First-principles data

Sc on Al's site in alpha-Al2O3 in R-3c (in its lowest form at each charge) was studied in DFT (r2SCAN) (remark: not checked against measurements), where its minimum principal component of the elastic dipole tensor for q = 0 (positive = expansive) equals 10.4 eV, its intermediate principal elastic dipole component, charge 0 (sign convention: positive = expansive) equals 13.5 eV and its largest principal value of the elastic dipole tensor in charge state 0 (positive for lattice expansion) equals 13.5 eV.

Be_i in fluorite CaF2 (minimum-energy geometry along the jump path) was studied in DFT (r2SCAN) (remark: a rival form or path lies close; not checked against measurements), where its lowest principal value of the defect elastic dipole, q = +2, Fermi energy at the valence-band maximum (expansion positive) equals 9.9 eV, its elastic dipole tensor, middle principal component, q = +2, E_F at VBM, positive if the defect expands the lattice equals 13.8 eV and its largest principal elastic dipole component, q = +2, Fermi level referenced to and set at the VBM (positive sign for lattice dilation) equals 13.8 eV.